gas-phase reaction TiCp2Cl2 → TiCp2Cl + Cl by ωB97M(2)//PBE0-D3(BJ) => bond strength as the dissociation enthalpy at T = 298 K 324.0 kJ/mol
gas-phase reaction ZrCl3(acac) → ZrCl3 + acac, acac: acetylacetonato by CCSD(T)//PBE0-D3(BJ) (remark: not checked against measurements) => bond strength as the dissociation enthalpy at T = 298 K 499.6 kJ/mol
gas-phase reaction SiH(OMe)3 → Si(OMe)3 + H by CCSD(T)//PBE0-D3(BJ) => bond strength as the dissociation enthalpy at T = 298 K 408.9 kJ/mol
gas-phase reaction PtCp2 → PtCp + Cp by r2SCAN-D4//PBE0-D3(BJ) (remark: not checked against measurements) => bond strength as the dissociation enthalpy at T = 298 K 312.2 kJ/mol
gas-phase reaction YCl2(SMe) → YCl2 + SMe by ωB97M-V//PBE0-D3(BJ) (remark: not checked against measurements) => bond strength as the dissociation enthalpy at T = 298 K 364.3 kJ/mol, G(products) − G(reactants) at 298 K and 1 bar 319 kJ/mol, G(products) − G(reactants) at 500 K and 1 bar 286 kJ/mol, G(products) − G(reactants) at 700 K and 1 bar 252 kJ/mol
the gas-phase reaction GeH2(OMe2) → GeH2 + Me2O by ωB97M(2)//PBE0-D3(BJ) (remark: not checked against measurements) => bond strength as the dissociation enthalpy at T = 298 K 71.8 kJ/mol
gas-phase reaction AuMe(NH3) → AuMe + NH3 by ωB97M-V//PBE0-D3(BJ) (remark: this method missed its lab check) => bond strength as the dissociation enthalpy at T = 298 K 122.9 kJ/mol, G(products) − G(reactants) at 298 K and 1 bar 83 kJ/mol, G(products) − G(reactants) at 500 K and 1 bar 54 kJ/mol, G(products) − G(reactants) at 700 K and 1 bar 27 kJ/mol
the gas-phase reaction GaHI2 → GaI2 + H by CCSD(T)//PBE0-D3(BJ) (remark: not checked against measurements) => bond strength as the dissociation enthalpy at T = 298 K 306.5 kJ/mol
gas-phase reaction GaMe2(NMe2) → GaMe2 + NMe2 by r2SCAN-D4//PBE0-D3(BJ) (remark: not checked against measurements) => bond strength as the dissociation enthalpy at T = 298 K 311.5 kJ/mol
gas-phase reaction Ir(acac)(CO)2 → Ir(CO)2 + acac, acac: acetylacetonato by PBE0-D3(BJ) (remark: not checked against measurements; spin-orbit coupling is treated only roughly) => bond strength as the dissociation enthalpy at T = 298 K 432.6 kJ/mol, entropy of reaction at 298 K and 1 bar 209 J/(mol K)
the gas-phase reaction GeMe3(NHtBu) → GeMe3 + NHtBu by CCSD(T)//PBE0-D3(BJ) (remark: not checked against measurements) => bond strength as the dissociation enthalpy at T = 298 K 350.3 kJ/mol
gas-phase reaction SbH2(SiH3) → SbH2 + SiH3 by r2SCAN-D4//PBE0-D3(BJ) => bond strength as the dissociation enthalpy at T = 298 K 228.3 kJ/mol
the gas-phase reaction ZnCl2(C2H4) → ZnCl2 + C2H4 by CCSD(T)//PBE0-D3(BJ) (remark: not checked against measurements; a ligand is only loosely held) => bond strength as the dissociation enthalpy at T = 298 K 35.3 kJ/mol
gas-phase reaction ZrBr → Zr + Br by CCSD(T)//PBE0-D3(BJ) (remark: not checked against measurements; spin-orbit coupling is treated only roughly; a ground state's spin is unsure) => bond strength as the dissociation enthalpy at T = 298 K 374.7 kJ/mol
gas-phase reaction ZnI2 → ZnI + I by r2SCAN-D4//PBE0-D3(BJ) => bond strength as the dissociation enthalpy at T = 298 K 303.1 kJ/mol
gas-phase reaction Ba(OEt)2 → Ba(OEt) + OEt by CCSD(T)//PBE0-D3(BJ) (remark: not checked against measurements) => bond strength as the dissociation enthalpy at T = 298 K 384.1 kJ/mol
gas-phase reaction SnF2(OH)2 → SnF(OH)2 + F by ωB97M(2)//PBE0-D3(BJ) => bond strength as the dissociation enthalpy at T = 298 K 463.9 kJ/mol
gas-phase reaction HfCl3(Me-amd) → HfCl2(Me-amd) + Cl, Me-amd: N,N'-dimethylacetamidinato by ωB97M-V//PBE0-D3(BJ) (remark: not checked against measurements) => bond strength as the dissociation enthalpy at T = 298 K 506.4 kJ/mol, G(products) − G(reactants) at 298 K and 1 bar 470 kJ/mol, G(products) − G(reactants) at 500 K and 1 bar 444 kJ/mol, G(products) − G(reactants) at 700 K and 1 bar 418 kJ/mol
gas-phase reaction Mo(OEt)5 → Mo(OEt)4 + OEt by r2SCAN-D4//PBE0-D3(BJ) (remark: not checked against measurements) => bond strength as the dissociation enthalpy at T = 298 K 311.5 kJ/mol
the gas-phase reaction BiMe2(hmds) → BiMe2 + hmds, hmds: bis(trimethylsilyl)amido by r2SCAN-D4//PBE0-D3(BJ) (remark: not checked against measurements) => bond strength as the dissociation enthalpy at T = 298 K 228.3 kJ/mol
the gas-phase reaction SnMe2(OMe)2 → SnMe2(OMe) + OMe by PBE0-D3(BJ) (remark: not checked against measurements) => bond strength as the dissociation enthalpy at T = 298 K 315.1 kJ/mol, entropy of reaction at 298 K and 1 bar 173 J/(mol K)
gas-phase reaction ScCl3(NH3) → ScCl3 + NH3 by PBE0-D3(BJ) (remark: not checked against measurements) => bond strength as the dissociation enthalpy at T = 298 K 151.8 kJ/mol, entropy of reaction at 298 K and 1 bar 130 J/(mol K)
gas-phase reaction Ti(NCO)(NMe2)3 → Ti(NMe2)3 + NCO by PBE0-D3(BJ) (remark: not checked against measurements) => bond strength as the dissociation enthalpy at T = 298 K 474.5 kJ/mol, entropy of reaction at 298 K and 1 bar 170 J/(mol K)
gas-phase reaction RhBr → Rh + Br by ωB97M-V//PBE0-D3(BJ) (remark: not checked against measurements; unsure, as CCSD(T) disagrees; spin-orbit coupling is treated only roughly; spin-contaminated; a ground state's spin is unsure) => bond strength as the dissociation enthalpy at T = 298 K 310.0 kJ/mol, G(products) − G(reactants) at 298 K and 1 bar 282 kJ/mol, G(products) − G(reactants) at 500 K and 1 bar 263 kJ/mol, G(products) − G(reactants) at 700 K and 1 bar 243 kJ/mol